With LDA, we obtain for Ge substituting for Bi (8-fold site) in CuHf2Bi3 (P-4m2) (1 in 12) a N(E) within ~0.4 eV of E_F of 0.611 states/eV per atom.
With HSE06, we obtain for Sb substituting for As in LaRhAsO (P4/nmm) (1 in 8) a N(E) within ~0.4 eV of E_F of 0.352 states/eV per atom.
Calculations on an In atom occupying a vanadium lattice site in A15-type V3Ge (1/24 substitution) with HSE06 yield a N(E) within ~0.4 eV of E_F of 0.581 states/eV per atom.
With r2SCAN, we obtain for a Sn atom occupying a P lattice site (next to 1 La, 2 Sc and 3 Y) in monoclinic LaY2ScP4 (P2/m, No. 10) (1/16 substitution) a N(E) within ~0.4 eV of E_F of 0.213 states/eV per atom.
Calculations on a neutral Ni antisite on the Sc site in cubic ScIrNiIn (F-43m, No. 216) (32-atom supercell) with rMS-RPBEl yield a N(E) within ~0.4 eV of E_F of 0.605 states/eV per atom.
With vdW-DF-cx, we obtain for a Pt atom occupying an Ag lattice site in orthorhombic TiMo5IrAg (Pmm2, No. 25) (1/4 substitution) a N(E) within ~0.4 eV of E_F of 0.999 states/eV per atom.
With PBEsol, we obtain for tetragonal LaY5Al4 (P4/mmm, No. 123) a N(E) within ~0.4 eV of E_F of 0.672 states/eV per atom.
With TPSS, we obtain for tetragonal Sn2Cd3SeTe4 (I4/mmm, No. 139) a N(E) within ~0.4 eV of E_F of 0.206 states/eV per atom.
Calculations on Au substituting for W in hP12-WB2 (P63/mmc) (6.25% Au) with r2SCAN+SOC yield a N(E) within ~0.4 eV of E_F of 0.261 states/eV per atom.
With TASK, we obtain for a Cd atom occupying an Au lattice site in tetra-auricupride (AuCu) (1/16 substitution) a N(E) within ~0.4 eV of E_F of 0.254 states/eV per atom.
Calculations on a neutral Nb antisite on the Ti site (site 1 of 4) in tetragonal HfTi4NbN6 (P4mm, No. 99) (48-atom supercell) with HSE06 yield a N(E) within ~0.4 eV of E_F of 0.320 states/eV per atom.
With r2SCAN, we obtain for B2 PdAl (Pm-3m, No. 221) a N(E) within ~0.4 eV of E_F of 0.323 states/eV per atom.
Calculations on a Se atom occupying a Te lattice site (site 1 of 3) in triclinic ordered Sc2S0.5Te2.5 (P-1, No. 2) (1/15 substitution) with OFR2 yield a N(E) within ~0.4 eV of E_F of 0.229 states/eV per atom.
With PBEsol, we obtain for monoclinic Cu4Ag2PdIn3Sn2 (Pm, No. 6) a N(E) within ~0.4 eV of E_F of 0.367 states/eV per atom.
With HSE06, we obtain for a La atom occupying an Yb lattice site in rock-salt ytterbium arsenide (1/16 substitution) a N(E) within ~0.4 eV of E_F of 1.003 states/eV per atom.
Calculations on a neutral Al antisite on the Ni site (site 1 of 4) in tetragonal PtNi4CuAl6 (P4mm, No. 99) (24-atom supercell) with mBEEF yield a N(E) within ~0.4 eV of E_F of 0.308 states/eV per atom.